Calculated properties

Q: What does r2SCAN meta-GGA give for TaNbCN (Pmm2, #25) ((1,1) superlattice)?
A: The formation energy per atom is -0.86 eV per atom.